HSE gives Mo10B4AsP (I422, tetragonal) (under uniaxial strain of -1% in the [100] direction) a cell volume per atom of 12 Å^3/atom.
HSE gives RuTiZrPb3O9 (Amm2, orthorhombic) (under biaxial strain of +2.4% in the (100) plane, other dimensions fixed) a magnetic moment of 0.1 μB per atom.